First-principles data

According to DFT (PBE), a neutral Te vacancy defect (next to 2 Bi and 4 Sb) in a sheet of Bi2S3Sb2SeTe2 (supercell of 20 atoms) (remark: doubtful) has a total magnetic moment per cell of 0.220 μ_B and a largest on-site spin moment of 0.046 μ_B.

According to rVV10, a neutral Zn vacancy in Mg3Zn2O5 [I4/mmm] (50-atom cell) (remark: doubtful: the moment doesn't fit the electron count, so bands are partly filled on this k-mesh) has a total magnetic moment per cell of 0.667 μ_B and a largest on-site spin moment of 0.074 μ_B.

At the DFT (PBEsol) level, a neutral Li vacancy defect in BaLi2O7Ta2 [I4/mmm, tetragonal] (supercell of 24 atoms) shows a total magnetic moment per cell of 0.909 μ_B and a largest on-site spin moment of 0.129 μ_B.

According to DFT (r2SCAN), Al-site Cd (site 3 of 3) in Al3GaO6 [Cm, monoclinic] (substitution level 1/12) has a total magnetic moment per cell of 1 μ_B and a largest on-site spin moment of 0.379 μ_B.